MoVS<sub>4</sub>, free-standing 2D crystal, +1% uniaxial strain in its plane, at right angles to a shortest lattice vector
functional: r2SCAN
WF: 6.13 eV

Nb<sub>3</sub>AsP<sub>2</sub> (Cm)
functional: PBEsol
average volume per atom: 16.1 Å^3/atom

In3Ga2AlP6 (P3m1)
functional: PET-OMat-S+D3(BJ) (machine-learned potential)
remark: without LO-TO splitting
highest Γ-point phonon frequency: 438 cm⁻¹

KFeF<sub>3</sub> (Pm-3m)
functional: PBEsol+U
remark: not the ground state
largest local spin magnetic moment μ<sub>spin</sub>: 3.461 μB
experiment: ordered moment 4.4 μB (perovskite, for Fe, neutron diffraction)

Hf<sub>3</sub>Ni<sub>2</sub>Si<sub>3</sub> (Cmcm), -1% biaxial strain in the (001) plane
functional: MACE-MPA-0 (machine-learned potential)
ΔE vs. the undeformed cell: 2.997 meV per atom
half-trace of the in-plane stress tensor (compression negative): -3.188 GPa

Ru2Ir2Co (R3m), +4.5% uniaxial strain along [0001]
functional: r2SCAN
net spin moment: 0.46 Bohr magnetons per atom

TiSn2GeO8 (Cmm2), on the lattice of HfSn2GeO8
functional: r2SCAN
mean NN distance: 1.973 Å
average distance from the Ti site to its 6 nearest neighbors: 1.999 Å

CaMn<sub>3</sub>Pt<sub>4</sub>O<sub>12</sub> (Immm)
functional: r2SCAN
net spin moment: 0.24 Bohr magnetons per atom

ordered Hf<sub>0.5</sub>Ti<sub>0.5</sub>O<sub>2</sub> (I-4m2), +1.5% shear strain between [110] and [001]
functional: rSCAN
remark: doubtful: the cells may differ in a second way, such as a distortion that only some of them made, so their differences needn't come from the stated change
calculated lowest direct bandgap: 3.155 eV

ScSbS<sub>3</sub>, free-standing 2D crystal
functional: PBEsol
electron band mass: 0.28 m_e

ordered Sn<sub>0.5</sub>GeSi<sub>1.5</sub>N<sub>4</sub> (Pm)
functional: PBEsol
lowest optical phonon frequency at Γ (imaginary shown as negative): 83.76 cm⁻¹
one-third of the trace of the high-frequency dielectric tensor: 4.986
mean long-wavelength refractive index: 2.233

Ta (Im-3m)
functional: optB88-vdW
D(E) averaged from about 0.2 eV below to about 0.2 eV above E<sub>F</sub>: 1.365 states/eV per atom
average Fermi velocity: 5.899 10⁵ m/s